* tausonite (strontium titanium oxide), lanthanum atom occupying a titanium lattice site (La_Ti), growth conditions giving the lowest defect formation energy: r2SCAN with HSE06 band edges (remark: The perfect crystal gains by a distortion that a defect or a carrier set off in another calculation, so it is probably unstable at 0 K, and these numbers are for the undistorted form) defect formation energy of the +1 charge state for E_F at the valence band edge 2.89 eV, defect formation energy of the 0 charge state for E_F at the valence band edge 4.04 eV, defect formation energy of the -1 charge state for E_F at the valence band edge 4.74 eV
* HfW₂O₈ (hafnium tungstate) [P2₁3], fluorine atom occupying an oxygen lattice site (F_O), Wyckoff 4a (0.48, 0.48, 0.48), at the chemical potential limit that most favors the defect: r2SCAN with HSE06 band edges (remark: further charges may be stable) defect formation energy of the +1 charge state for E_F at the valence band edge -2.95 eV, defect formation energy of the 0 charge state for E_F at the valence band edge 1.10 eV
* MgCdZn₂Te₄ [I-42m], antisite zinc on the magnesium sublattice (Zn_Mg), growth conditions giving the lowest defect formation energy: r2SCAN+rVV10 with HSE06 band edges defect formation energy of the +2 charge state for E_F at the valence band edge 0.89 eV, defect formation energy of the 0 charge state for E_F at the valence band edge -0.04 eV
* As₂Se₃ (arsenic(III) selenide) [C2/m], oxygen atom occupying a selenium lattice site (O_Se), Wyckoff 4i, x = 0.27, y = 0, z = 0.33, growth conditions giving the defect its lowest formation energy: r2SCAN+rVV10 with HSE06 band edges defect formation energy of the +1 charge state for E_F at the valence band edge 1.69 eV, defect formation energy of the 0 charge state for E_F at the valence band edge 0.80 eV, defect formation energy of the -1 charge state for E_F at the valence band edge 1.89 eV, defect formation energy of the -2 charge state for E_F at the valence band edge 2.20 eV